Task: estimate the ωB97X-D3(BJ) result for the gas-phase protolysis RhH(CO)4 + HI → RhI(CO)4 + H2.
Answer: length of the newly formed Rh–I bond in the first product 2.66 angstrom, Mayer bond order (MBO) of the newly formed Rh–I bond in the first product 0.89, Hirshfeld charge q(Rh) in the first product 0.19 e, interatomic distance for the second product's new H-H bond 0.76 angstrom and Mayer bond order of the newly formed hydrogen–hydrogen bond in the second product 1.00

Q: What does ωB97X-D3(BJ) give for the gas-phase protolysis Rh(C2H4)2Cp + HI → Rh(C2H4)2I + CpH?
A: The length of the newly formed Rh–I bond in the first product is 2.56 angstrom, the Mayer bond order (MBO) of the newly formed Rh–I bond in the first product is 0.90, the Hirshfeld charge q(Rh) in the first product is 0.33 e, the length of the newly formed H–C bond in the second product is 1.11 angstrom and the BO_Mayer(H–C) of the new bond in product 2 is 0.92.

Q: What does ωB97X-D3(BJ) give for the gas-phase ligand exchange RhCl(CO)2 + SiH2I2 → RhI(CO)2 + SiH2ClI?
A: The length of the newly formed Rh–I bond in the first product is 2.53 angstrom, the Mayer bond order (MBO) of the newly formed Rh–I bond in the first product is 0.92, the Hirshfeld charge q(Rh) in the first product is 0.21 e, the length of the newly formed Si–Cl bond in the second product is 2.04 angstrom, the BO_Mayer(Si–Cl) of the new bond in product 2 is 1.18 and the Hirshfeld charge on Si in the second product is 0.30 e.